First-principles data

r2SCAN+rVV10 run on non-crystalline TiO2 with 4.1 surface OH groups per square nanometer, bis(ethylcyclopentadienyl)ruthenium adsorbed, 1.46 nm² supercell (remark: not checked against measurements; one patch of a glass that a learned potential made) finished: adsorption energy of the intact molecule, negative when bound = -1.26 eV